Computed values

According to PET-MAD-S 1.6 (machine-learned potential), Hf2C in P-3m1, No. 164 (on the lattice of Ta2C) has a lowest optical phonon frequency at Γ (imaginary shown as negative) of 149.3 1/cm.
According to TM, Sr2SiF8 in C2/m, No. 12 has a computed electronic band gap of 6.56 eV.
At the LDA level, MgZn2AsClI2 in Pm, No. 6 shows an average high-frequency dielectric constant of 5.393 and a long-wavelength refractive index n∞ averaged over polarisation directions of 2.322.
At the PBEsol level, ZnAlAsS in R3m (-2.4% biaxial strain in the (0001) plane) shows a strain energy of 12.83 meV/atom and a ⟨σ∥⟩ (tension positive) of -3.966 GPa.
According to BLYP, Ti4VIr3 in I4/mmm, No. 139 (remark: doubtful: it includes the strain energy of another functional's geometry) has a heat of formation of -0.77 eV/atom.
According to SOGGA, Na2MoBr6 in R-3, No. 148 has a computed electronic band gap of 0.00 eV.
According to OFR2, ZrNiSi2 in P4/nmm, No. 129 has an average DOS within approximately ±0.2 eV of the Fermi level of 0.624 states/eV per atom.
According to r2SCAN, Cd3ZnS3Te in Pm, No. 6 (+1% biaxial strain in the (010) plane) has a computed minimum direct energy gap of 1.119 eV.